We ran vdW-DF3-opt1 on tetragonal VPd2Au (space group P4/mmm) and found that its ΔE_f is -0.22 eV/atom.
When hexagonal TiPtSi (space group P-62m) is calculated with HSEsol (remark: doubtful: it includes the strain energy of another functional's geometry), the relative energy vs. the Pnma polymorph is 56.88 meV atom⁻¹.
When triclinic Cs2PuBr3Cl3 (space group P1) is calculated with r2SCAN (remark: doubtful: it includes the strain energy of another functional's geometry), the ΔE_mix vs. P-3m1 Cs2PuCl6 and P-3m1 Cs2PuBr6 is 3.473 meV atom⁻¹.
We ran PBEsol on hexagonal BaPt3Ge2 (space group P6/mmm) (remark: without LO-TO splitting) and found that its highest-frequency Γ mode without LO–TO splitting is 214 cm⁻¹.
When rhombohedral SnPS3 (space group R-3) (-3% uniaxial deformation along [11-20], cell otherwise fixed) is calculated with HSE06, the theoretical direct gap E_g,dir is 2.364 eV.
When orthorhombic ordered Ga0.5Al0.5BAs2 (space group Amm2) is calculated with r2SCAN, the lowest zone-centre optic mode frequency (negative when imaginary) is 82.52 cm⁻¹.
We ran HSE06 on orthorhombic Mo2IrNi (space group Cmmm) and found that its theoretical band gap is 0.00 eV.
We ran r2SCAN on tetragonal ordered Sn0.3Si0.7 (space group I-4m2) (-3% strain applied along the [110] axis) (remark: without LO-TO splitting) and found that its highest-frequency Γ mode without LO–TO splitting is 474 cm⁻¹.